{"compound": "dissociation of adsorbed CH3CH2I into adsorbed CH2CH2I and H on (CH3)3CN-precovered Mo(110) (2.9 (CH3)3CN per nm²)", "system": "in-plane cell area 1.75 nm²", "method": "rev-vdW-DF2", "remark": "not checked against measurements; an adsorbed state may be short-lived", "reaction energy (each species adsorbed separately) [eV]": -0.20}
{"compound": "β-Si3N4(0001) with 6.0 NH2 and 6.0 NH per nm²", "system": "etch step (*N)2(*NH)Sn(NH2) + HCl(g) → (*N)2(*NH)SnCl + NH3(g) (HCl replacing NH2; Sn in place of the reacting Si atom), 1.50 nm² cell", "method": "HSE06-D3(BJ)//r2SCAN+rVV10", "remark": "not checked against measurements", "reaction energy (from the separated reactants to the separated products) [eV]": -1.03, "reaction energy (from the separated reactants to the adsorbed products, before desorption) [eV]": -1.10, "desorption energy of the gaseous product [eV]": 0.07}
{"compound": "decomposition COOH* → CO* + OH* on Si/Ti-terminated C54-structured TiSi2(131) (axes a < b < c)", "method": "optB88-vdW//rev-vdW-DF2", "remark": "not checked against measurements", "reaction energy (each species adsorbed separately) [eV]": -1.32}
{"compound": "elementary step AlHCl* → AlCl* + H* on the Al/Cu-terminated θ-CuAl2(101) surface", "method": "rev-vdW-DF2", "remark": "this method puts whole depositions too far uphill", "reaction energy (each species adsorbed separately) [eV]": -0.17}
{"compound": "the reaction Al(CH3CH(CH2)CH3)2(acac)* → Al(CH3CH(CH2)CH3)(acac)* + CH3CH(CH2)CH3* on Al-terminated NiAl(100)", "system": "acac: acetylacetonate", "method": "rev-vdW-DF2", "remark": "this method puts whole depositions too far uphill", "reaction energy (each species adsorbed separately) [eV]": -0.68}
{"compound": "elementary step Si2H6* → SiH3SiH2* + H* on NiSi2(111) (Si termination) with CH2CHCH2 pre-adsorbed at 5.2 per nm²", "system": "in-plane cell area 1.15 nm²", "method": "r2SCAN+rVV10//rev-vdW-DF2", "remark": "not checked against measurements; the surface itself rearranges; the layer rearranges into a lower form than its reference; the layer rearranges into a higher form than its reference, and a lower one may exist; the layer has a lower arrangement that the search missed; the search may have missed a lower arrangement of the layer", "reaction energy (each species adsorbed separately) [eV]": -0.36}
{"compound": "H-transfer step from adsorbed CCOH to the Ir(100) surface, CCOH* → CCO* + H*", "method": "r2SCAN+rVV10//rev-vdW-DF2", "remark": "not checked against measurements", "reaction energy (each species adsorbed separately) [eV]": -0.48}
{"compound": "the reaction Ti(NH2)CpCl3* → Ti(HCl)Cp(NH)Cl2* on N/Ti-terminated TiN(100)", "method": "rev-vdW-DF2", "remark": "this method puts whole depositions too far uphill; a bond is so stretched that an adsorbate may be little more than its pieces", "reaction energy (each species adsorbed separately) [eV]": 1.72}
{"compound": "hydroxylated HfO2(001) of the monoclinic phase, with 7.6 bridging OH groups per nm²", "system": "reaction O-H* + O-Zr(NMe2)3* → (O)2Zr(NMe2)2* + HNMe2 (later ligand exchange; following O-H* + Zr(NMe2)4 → O-Zr(NMe2)3* + HNMe2; the grafted Zr is bonded to two O and one OH of the surface), in-plane supercell area of 1.06 nm²", "method": "RPBE//r2SCAN+rVV10", "remark": "not checked against measurements", "reaction energy (to the separated products) [eV]": -0.65, "reaction energy (to the adsorbed products, before desorption) [eV]": -0.76, "desorption energy of the gaseous product [eV]": 0.11}
{"compound": "reaction Ru(Me-amd)2(CO)2* + O* → Ru(Me-amd)2(CO)* + CO2* on Ru(0001)", "system": "Me-amd: N,N'-dimethylacetamidinate", "method": "optB88-vdW//rev-vdW-DF2", "remark": "this method puts whole depositions too far uphill", "reaction energy (each species adsorbed separately) [eV]": 1.18}
{"compound": "reaction TaCp2* + H* → Ta(Cp)* + CpH* on Si-terminated TaSi2(10-12)", "method": "r2SCAN+rVV10//rev-vdW-DF2", "remark": "this method puts whole depositions too far uphill", "reaction energy (each species adsorbed separately) [eV]": -1.37}
{"compound": "otherwise H-terminated Si(001)-(2×1)", "system": "reaction CH3* + H* → CH4(g) (recombinative desorption) at facing atoms of two dimer rows (Si-CH3 and Ge-H), in-plane supercell area of 2.36 nm²", "method": "RPBE//r2SCAN+rVV10", "remark": "not checked against measurements", "reaction energy (to the separated products) [eV]": 1.43, "reaction energy (to the adsorbed products, before desorption) [eV]": 1.51, "desorption energy of the gaseous product [eV]": -0.09}
{"compound": "surface reaction TiCl* → Ti* + Cl* on the Si/Ti-terminated Ti5Si3(0001) surface", "method": "r2SCAN+rVV10//rev-vdW-DF2", "remark": "this method puts whole depositions too far uphill; run without spin, with rev-vdW-DF2's change with spin added; the program warned about an electronic state", "reaction energy (each species adsorbed separately) [eV]": -0.39}
{"compound": "clean Si0.75Ge0.25(001)-2×1, strained to the lattice of Si (−1.0%)", "system": "reaction Ga (adatom) + Si (top layer) → Ga (top layer) + Si (adatom) (an adatom's exchange into the top layer), 2.36 nm² cell", "method": "r2SCAN+rVV10", "remark": "not checked against measurements; a bare dimer is flat rather than buckled in some state; one random arrangement of the alloy", "reaction energy [eV]": 0.56}
{"compound": "Si(100)-(2×1), with one Cl on each dimer atom", "system": "etch step (*Si)2(*SiCl)SiCl + Cl(g) → (*Si)2SiCl2 + *SiCl• (Cl• breaking the Si-Si dimer bond; biaxially strained by +2%), 1.23 nm² cell", "method": "HSE06-D3(BJ)//r2SCAN+rVV10", "remark": "not checked against measurements; the product isn't quite the equation's; without the halogen atom's spin-orbit coupling", "reaction energy (from the separated reactants to the product, at the best site found) [eV]": -1.81}
{"compound": "reaction Al(N(CH3)2)3I* → Al(N(CH3)2)2I* + N(CH3)2* on Al/Cu-terminated η2-CuAl(001) (axes b < c < a)", "method": "optB88-vdW//rev-vdW-DF2", "remark": "this method puts whole depositions too far uphill", "reaction energy (each species adsorbed separately) [eV]": -0.38}